Calculated properties

Zr2AlSb3 [P-4m2, no. 115] by PBEsol -> resistivity times mean free path, ρλ (in the basal plane) 15.93 10⁻¹⁶ Ω m², resistivity times mean free path, ρλ (along c) 126.2 10⁻¹⁶ Ω m², Poisson's ratio (Hill average) 0.220, longitudinal speed of sound in a polycrystal 5.180 km/s, transverse speed of sound in a polycrystal 3.104 km/s, elastic Debye temperature 364.8 K
Ir2CuAl [P4mm, no. 99], same cell size and shape as Ag2CuAl by r2SCAN -> resistivity times mean free path, ρλ (in the basal plane) 7.274 10⁻¹⁶ Ω m², resistivity times mean free path, ρλ (along c) 33.32 10⁻¹⁶ Ω m²
Ti2CuAl [P4/mmm, no. 123] by r2SCAN -> resistivity times mean free path, ρλ (in the basal plane) 5.828 10⁻¹⁶ Ω m², resistivity times mean free path, ρλ (along c) 14.28 10⁻¹⁶ Ω m²
Y2HfC3 [I4/mmm, no. 139] by PBEsol -> resistivity times mean free path, ρλ (in the basal plane) 7.887 10⁻¹⁶ Ω m², resistivity times mean free path, ρλ (along c) 9.172 10⁻¹⁶ Ω m², Poisson's ratio (Hill average) 0.258, longitudinal speed of sound in a polycrystal 6.096 km/s, transverse speed of sound in a polycrystal 3.482 km/s, elastic Debye temperature 472.5 K
Zr2N [R-3m, no. 166] by r2SCAN -> resistivity times mean free path, ρλ (in the basal plane) 11.78 10⁻¹⁶ Ω m², resistivity times mean free path, ρλ (along c) 8.549 10⁻¹⁶ Ω m²
bcc Mo, -0.8% biaxial strain parallel to (111) by revTPSS -> resistivity times mean free path, ρλ (in the basal plane) 5.973 10⁻¹⁶ Ω m², resistivity times mean free path, ρλ (along c) 5.998 10⁻¹⁶ Ω m², energy relative to the unstrained cell 3.166 meV/atom, mean in-plane stress, positive in tension -3.856 GPa
MoRuCu [I4mm, no. 107], same cell size and shape as TaRuCu by r2SCAN -> resistivity times mean free path, ρλ (in the basal plane) 9.885 10⁻¹⁶ Ω m², resistivity times mean free path, ρλ (along c) 12.27 10⁻¹⁶ Ω m²
ZnIr2Sn2 [P-3m1, no. 164] by PBEsol -> resistivity times mean free path, ρλ (in the basal plane) 9.875 10⁻¹⁶ Ω m², resistivity times mean free path, ρλ (along c) 21.15 10⁻¹⁶ Ω m², Poisson's ratio (Hill average) 0.342, longitudinal speed of sound in a polycrystal 4.277 km/s, transverse speed of sound in a polycrystal 2.093 km/s, elastic Debye temperature 267.6 K
Pt2CuAl [P4/mmm, no. 123] by PBEsol -> resistivity times mean free path, ρλ (in the basal plane) 24.06 10⁻¹⁶ Ω m², resistivity times mean free path, ρλ (along c) 16.57 10⁻¹⁶ Ω m²
TaPd [P4/nmm] by r2SCAN -> resistivity times mean free path, ρλ (in the basal plane) 10.04 10⁻¹⁶ Ω m², resistivity times mean free path, ρλ (along c) 20.60 10⁻¹⁶ Ω m²
ScZn2Ga [P4/mmm, no. 123] by r2SCAN -> resistivity times mean free path, ρλ (in the basal plane) 9.365 10⁻¹⁶ Ω m², resistivity times mean free path, ρλ (along c) 8.598 10⁻¹⁶ Ω m²
YScAg [I4mm, no. 107] by r2SCAN -> resistivity times mean free path, ρλ (in the basal plane) 11.35 10⁻¹⁶ Ω m², resistivity times mean free path, ρλ (along c) 17.14 10⁻¹⁶ Ω m²
Ta2SiC [R-3m, no. 166], same cell size and shape as Ta2GaC by PBEsol -> resistivity times mean free path, ρλ (in the basal plane) 7.814 10⁻¹⁶ Ω m², resistivity times mean free path, ρλ (along c) 7.090 10⁻¹⁶ Ω m²
ScZn2In [P4/mmm, no. 123] by r2SCAN -> resistivity times mean free path, ρλ (in the basal plane) 10.12 10⁻¹⁶ Ω m², resistivity times mean free path, ρλ (along c) 8.103 10⁻¹⁶ Ω m²
BaLiCuSi [R3m, no. 160], same cell size and shape as BaPdCuSi by r2SCAN -> resistivity times mean free path, ρλ (in the basal plane) 19.05 10⁻¹⁶ Ω m², resistivity times mean free path, ρλ (along c) 43.45 10⁻¹⁶ Ω m²
YZr2Rh [P4mm, no. 99] by PBEsol -> resistivity times mean free path, ρλ (in the basal plane) 8.749 10⁻¹⁶ Ω m², resistivity times mean free path, ρλ (along c) 15.28 10⁻¹⁶ Ω m², Poisson's ratio (Hill average) 0.336, longitudinal speed of sound in a polycrystal 4.356 km/s, transverse speed of sound in a polycrystal 2.167 km/s, elastic Debye temperature 261.2 K
CaMgRh2Ge2 [P-3m1, no. 164] by PBEsol -> resistivity times mean free path, ρλ (in the basal plane) 10.80 10⁻¹⁶ Ω m², resistivity times mean free path, ρλ (along c) 19.40 10⁻¹⁶ Ω m², Poisson's ratio (Hill average) 0.267, longitudinal speed of sound in a polycrystal 4.744 km/s, transverse speed of sound in a polycrystal 2.675 km/s, elastic Debye temperature 339.3 K
Ta3VN2 [P3m1, no. 156] by PBEsol -> resistivity times mean free path, ρλ (in the basal plane) 10.56 10⁻¹⁶ Ω m², resistivity times mean free path, ρλ (along c) 11.04 10⁻¹⁶ Ω m², Poisson's ratio (Hill average) 0.294, longitudinal speed of sound in a polycrystal 5.732 km/s, transverse speed of sound in a polycrystal 3.096 km/s, elastic Debye temperature 443.0 K
WTaSi2 [P-6m2, no. 187], same cell size and shape as WMoSi2 by PBEsol -> resistivity times mean free path, ρλ (in the basal plane) 9.797 10⁻¹⁶ Ω m², resistivity times mean free path, ρλ (along c) 11.22 10⁻¹⁶ Ω m²
TiIr [P4/mmm, no. 123] by r2SCAN -> resistivity times mean free path, ρλ (in the basal plane) 7.804 10⁻¹⁶ Ω m², resistivity times mean free path, ρλ (along c) 5.289 10⁻¹⁶ Ω m²
SrNi2Al [R-3m] by r2SCAN -> resistivity times mean free path, ρλ (in the basal plane) 9.189 10⁻¹⁶ Ω m², resistivity times mean free path, ρλ (along c) 59.64 10⁻¹⁶ Ω m²
Rh2PdGa [I4/mmm, no. 139] by r2SCAN+D3(BJ) -> resistivity times mean free path, ρλ (in the basal plane) 7.849 10⁻¹⁶ Ω m², resistivity times mean free path, ρλ (along c) 11.48 10⁻¹⁶ Ω m²
Zr2AgAl [I4/mmm, no. 139] by r2SCAN -> resistivity times mean free path, ρλ (in the basal plane) 9.618 10⁻¹⁶ Ω m²
TaPt [P4/nmm] by r2SCAN -> resistivity times mean free path, ρλ (in the basal plane) 10.37 10⁻¹⁶ Ω m², resistivity times mean free path, ρλ (along c) 19.38 10⁻¹⁶ Ω m², energy relative to the P4/mmm structure 12.62 meV/atom